DFT results

Zr2AgGa (space group P4/mmm)
functional: GGA-PBEsol
product of resistivity and electron mean free path in the ab plane: 7.514 10⁻¹⁶ Ω m²
Hill-averaged Poisson ratio: 0.331
longitudinal wave velocity of the polycrystalline aggregate: 4.701 km s⁻¹
transverse acoustic velocity vT in polycrystalline form: 2.362 km s⁻¹
Debye temperature from elastic constants: 298.1 K

W4Rh (space group I4/m)
functional: GGA-PBEsol
product of resistivity and electron mean free path in the ab plane: 8.635 10⁻¹⁶ Ω m²
c-axis resistivity–mean free path product: 7.591 10⁻¹⁶ Ω m²
Hill-averaged Poisson ratio: 0.351
longitudinal wave velocity of the polycrystalline aggregate: 4.958 km s⁻¹
transverse acoustic velocity vT in polycrystalline form: 2.377 km s⁻¹
Debye temperature from elastic constants: 319.9 K